Calculated properties

- In4Te5 (space group P-3m1), spin-orbit: if heavy: Eliashberg theory (on r²SCAN's linear response, with PBEsol's spin-orbit correction) superconducting critical temperature Tc from the isotropic Eliashberg equations 1.3 K, anisotropic Eliashberg Tc (r2SCAN, with any spin-orbit correction) 1.4 K, total EPC strength 0.66, logarithmic average phonon frequency ω_log in r2SCAN, including any spin-orbit correction 5.9 meV, γ (r2SCAN, with SOC correction if any) 8.30 mJ/(mol K²), defect-free London length λL calculated with r2SCAN, including the spin-orbit correction if any 71 nm
- (1 1 0) ZnGa₂SnN₄ surface (space group I-42m): r2SCAN surface energy 1.84 J/m2
- (1 1 0) MoB-type tungsten monoboride surface: r2SCAN surface energy 2.49 J/m2
- Cd₇Ga₃Sb₃S₇ (space group Pmm2): r2SCAN E_form -0.62 eV per atom
- ZnSnO₂ (space group Cmc2₁): r²SCAN+rVV10, without spin-orbit coupling, averaged at 300 K, over all directions average hole effective mass 0.98 m₀
- K₂Hf₃O₆(O₂) (space group P2₁/m): r²SCAN0 E_form -3.02 eV per atom
- V₂W₂FeB₄ (space group C2/m): r2SCAN density ρ 10.74 g/cm³, energy above the convex hull of competing phases 23 meV atom⁻¹, cohesive energy 6.68 eV per atom, DOS at the Fermi level 0.37 per eV per atom
- LiCaNb2O6 (space group R3): PBEsol magnetic moment per atom 0.00 μB per atom
- IrSi2 (space group P4/mmm): r²SCAN+rVV10 calculated band gap 0.00 eV
- tin(II) sulfide (SnS) (space group P2₁3), temperature: 300, carriers: holes, doping: 19: r2SCAN AMSET p-type PF_best/PF_worst at room temperature and the optimal doping for the best axis 1.0, figure of merit zT at room temperature and optimal hole doping, using an assumed value of κl 0.39, hole deformation potential 1.4 eV, ε_inf specified in the AMSET settings 10.4
- (1 0 2) CuBe₂BS₄ surface (space group I-42m): r2SCAN surface energy 0.61 J/m2
- RhZnIn₂ (space group P4₂/mnm): r2SCAN bulk modulus B 97 GPa